Computed values

compound, space group, system, method, remark, initial-state Si 2p binding-energy shift from the perfect crystal (mean over 2 atoms 1.2 Å from the defect's centre) [eV], initial-state Si 2p binding-energy shift from the perfect crystal (mean over 2 atoms 2.3 Å from the defect's centre) [eV], initial-state Si 2p binding-energy shift from the perfect crystal (mean over 2 atoms 2.8 Å from the defect's centre) [eV], initial-state Si 2p binding-energy shift from the perfect crystal (mean over 2 atoms 3.5 Å from the defect's centre) [eV], initial-state Si 2p binding-energy shift from the perfect crystal (mean over 2 atoms 3.6 Å from the defect's centre) [eV], initial-state Si 2p binding-energy shift from the perfect crystal (mean over 2 atoms 4.0 Å from the defect's centre) [eV]
diamond cubic Si, #227, "native silicon interstitial (Si_i), charge 0", r²SCAN, such values missed their lab check; one k-point can split like atoms by about 0.3 eV; the frozen core may make Si's shifts 10 to 20% too large, 0.23, 0.46, -0.08, 0.27, 0.18, -0.03